DFT results

At the PET-OMat-S (machine-learned potential) level, a substitutional lead impurity at the bismuth site in a sheet of Bi2Sb2S3Te3 (site fraction 1/4) shows a substitution energy of -0.2 eV.
According to rev-vdW-DF2, a substitutional sulfur impurity at the tellurium site in Zr6RuTe2 in No. 157 (site fraction 1/6) (remark: doubtful: it includes the strain energy of another functional's geometry) has a substitution energy of -0.9 eV.
At the DFT-HSE06 level, a substitutional silicon impurity at the gallium site (site 3 of 4) in ordered Ga0.875Al0.125Sb in No. 38 (site fraction 1/14) (remark: doubtful: it includes the strain energy of another functional's geometry) shows a substitution energy of 1.8 eV.
According to mBEEF, In substituting for Sn (site 2 of 2) in Sn4GeSe10 in P-3m1 (1 in 12) (remark: doubtful: it includes the strain energy of another functional's geometry) has a substitution energy of 0.6 eV.
According to DFT-HSE06, S substituting for Te in AgAl3As2Te2 in P-4m2 (1 in 8) (remark: doubtful: it includes the strain energy of another functional's geometry) has a substitution energy of -0.8 eV.
At the DFT-r2SCAN level, a substitutional cadmium impurity at the magnesium site in Mg2Cu3Ge in No. 194 (site fraction 1/12) shows a substitution energy of 0.6 eV.
At the DFT-r2SCAN level, a substitutional gold impurity at the nickel site (next to 3 Sb) in La2Ni2SbP in No. 187 (site fraction 1/8) shows a substitution energy of 0.1 eV.
According to DFT-HSE06, Ir substituting for Ge in hexagonal Mn3Ge in P63/mmc (1 in 6) (remark: doubtful: it includes the strain energy of another functional's geometry) has a substitution energy of 0.1 eV.
According to r²SCAN+SOC, Ag substituting for Pt (4-fold site) in Ca2Pt3PdAl4 in P-4m2 (1 in 12) (remark: doubtful: it includes the strain energy of another functional's geometry) has a substitution energy of 2.0 eV.
According to DFT-r2SCAN, a substitutional lithium impurity at the zinc site in a sheet of ZnIn2Se4 (site fraction 1/4) has a substitution energy of 0.5 eV.
According to DFT-PBEsol, a substitutional gold impurity at the nickel site in FeNiAl2 in No. 123 (site fraction 1/8) has a substitution energy of 0.8 eV.
According to mBEEF, Bi substituting for As in In4PAsSb2 in P3m1 (1 in 4) (remark: doubtful: it includes the strain energy of another functional's geometry) has a substitution energy of 0.7 eV.
At the r²SCAN+D3(BJ) level, a substitutional carbon impurity at the oxygen site (site 3 of 4) in post-titanite CaGe2O5 (site fraction 1/20) shows a substitution energy of 7.2 eV.
According to DFT-HSE06, a substitutional bismuth impurity at the germanium site (site 1 of 2) in YGe2NbO8 in No. 119 (site fraction 1/6) (remark: doubtful: it includes the strain energy of another functional's geometry) has a substitution energy of 5.0 eV.
At the DFT-HSE06 level, Hf substituting for Nb in NbMo5 in C2/m (1 in 6) (remark: doubtful) shows a substitution energy of 0.3 eV.
According to DFT-PBEsol, F substituting for O (site 2 of 3) in RbSO2H in C2/m (1 in 16) has a substitution energy of 0.8 eV.